First-principles data

Within DD-PBE0 on HSE06 geometries, a complex of sulfur at the oxygen position and zirconium at the silicon position in alpha-quartz SiO2 (space group P3_221, #154) (charge -1, spin 1/2, about C1 symmetry, nucleus: S with 1 Si at 2.02 Å and 1 Zr at 2.47 Å, part of the defect, 2.47 Å from the atom with the most spin) is found to have a quadrupole coupling eQVzz/h of ³³S of -16.8 MHz and a net spin on the atom (in its Voronoi cell) of 0.051 electrons.
Within r2SCAN on HSE06 geometries, a complex of sulfur at the nitrogen position and zinc at the aluminum position in wurtzite AlN (space group P6_3mc, #186) (charge +1, spin 1/2, about Cs symmetry, nucleus: S with 3 Al at 2.19 to 2.27 Å and 1 Zn at 2.23 Å, part of the defect, 3.22 Å from the atom with the most spin) is found to have a quadrupole coupling eQVzz/h of ³³S of -3.26 MHz and a net spin on the atom (in its Voronoi cell) of 0.037 electrons.
Within PBEsol on HSE06 geometries, O on C's site next to S on C's site in 4H-SiC (space group P63mc) (4H polytype, charge +1, spin 1/2, on the hexagonal site of C and the hexagonal site of C, about C1 symmetry, nucleus: S with 4 Si at 2.15 to 2.48 Å, part of the defect, 3.61 Å from the atom with the most spin) (remark: probably depends on the cell's size; sensitive to the k-mesh) is found to have a quadrupole coupling eQVzz/h of ³³S of 7.85 MHz and a net spin on the atom (in its Voronoi cell) of 0.028 electrons.
Within PBEsol on HSE06 geometries, a complex of a gallium-on-arsenic antisite defect and sulfur at the arsenic position in cubic GaAs (charge +1, spin 1, about Cs symmetry, nucleus: S with 4 Ga at 2.44 to 2.50 Å, part of the defect, 4.03 Å from the atom with the most spin) (remark: the ground state is unsure) is found to have a quadrupole coupling eQVzz/h of ³³S of 3.34 MHz and a net spin on the atom (in its Voronoi cell) of 0.006 electrons.